Simulation summary

Calculations on As substituting for Ge in Ti4Co7Ge6 (Im-3m) (1 in 12) with HSE06 yield a D(E) averaged from about 0.4 eV below to about 0.4 eV above EF of 0.623 states/eV per atom.